Calculated properties

compound	theory	result
aluminum on (110)-oriented GaP capped with 3 atomic layers of silicon	our DFT code (LDA)	n-type Schottky barrier height 1.91 eV; log10 of the density of states at midgap 13.22 per eV and cm²; W$_{sep}$ 2.46 J/m^2
La on 2-plane MgS on GaAs(110)	our DFT code (r²SCAN)	n-type Schottky barrier height 1.43 eV
Au on 3-plane BeTe on GaAs(110)	our DFT code (PBE)	n-type Schottky barrier height 1.31 eV; log10 of the density of states at midgap 13.38 per eV and cm²; W$_{sep}$ 1.09 J/m^2
Al/3-layer AlP/GaP(110) stack	our DFT code (LDA)	n-type Schottky barrier height 1.97 eV; log10 of the density of states at midgap 13.01 per eV and cm²; W$_{sep}$ 2.12 J/m^2
Y$_{3}$Si$_{5}$/Si interface with 1/3 ML B in plane 2 and a doping concentration of 3 × 10²⁰ cm⁻³	PBEsol interface lineup with HSE06 bulk band edges including spin-orbit coupling	n-type Schottky barrier height 0.764 eV
Sc$_{3}$Si$_{5}$/Si (Ca first, Ga fraction 1/3 in plane 2, doping 3 × 10²⁰ cm⁻³)	our DFT code (LDA)	n-type Schottky barrier height 0.419 eV; W$_{sep}$ 2.52 J/m^2; depth of the Fermi level in the slab's own bands 0.00 eV; log₁₀ ρ$_{c}$ (p-type) -9.11 Ω cm²
Pt/3-layer AlP/GaP(110) stack	our DFT code (LDA)	n-type Schottky barrier height 1.71 eV; log10 of the density of states at midgap 13.24 per eV and cm²; W$_{sep}$ 2.20 J/m^2
NiSi2 on Si, type B, doped to 2.4 × 10²⁰ cm⁻³	our DFT code (PBE)	n-type Schottky barrier height 0.461 eV; W$_{sep}$ 2.28 J/m^2; depth of the Fermi level in the slab's own bands 0.00 eV; log10 of the n-type specific contact resistance -8.74 Ω cm²; log₁₀ ρ$_{c}$ (p-type) -8.97 Ω cm²
lanthanum on (110)-oriented GaP capped with 3 atomic layers of silicon	our DFT code (r²SCAN)	n-type Schottky barrier height 1.23 eV
La/1-layer MgS/GaP(110) stack	our DFT code (r²SCAN)	n-type Schottky barrier height 1.63 eV
Ti/2-layer AlP/GaP(110) stack	our DFT code (PBE)	n-type Schottky barrier height 1.74 eV; log10 of the density of states at midgap 13.48 per eV and cm²; W$_{sep}$ 2.15 J/m^2; Fermi-level pinning factor S 0.11
Ti/3-layer ZnS/GaP(110) stack	our DFT code (PBE)	n-type Schottky barrier height 1.56 eV; log10 of the density of states at midgap 13.00 per eV and cm²; W$_{sep}$ 0.946 J/m^2; Fermi-level pinning factor S 0.20
CoSi$_{2}$-contacted silicon with a type-B interface and 1/3 Sb occupancy of plane 2 at a doping level of 3×10²⁰/cm³	our DFT code (PBE)	n-type Schottky barrier height 0.0126 eV; W$_{sep}$ 2.60 J/m^2; depth of the Fermi level in the slab's own bands 0.00 eV; log₁₀ ρ$_{c}$ (p-type) -8.42 Ω cm²
Zr3Si5 on Si, 1/3 B in plane 1, doped to 2.5 × 10²⁰ cm⁻³	VASP (PBE)	n-type Schottky barrier height 0.0195 eV; depth of the Fermi level in the slab's own bands 0.00 eV; log₁₀ ρ$_{c}$ (p-type) -8.28 Ω cm²
Ca/2-layer AlP/GaP(110) stack	our DFT code (PBE)	n-type Schottky barrier height 1.53 eV; log10 of the density of states at midgap 13.25 per eV and cm²; W$_{sep}$ 2.24 J/m^2; Fermi-level pinning factor S 0.11
Ir on P on GaP(110)	our DFT code (PBE)	n-type Schottky barrier height 1.01 eV; log10 of the density of states at midgap 13.91 per eV and cm²; W$_{sep}$ 1.21 J/m^2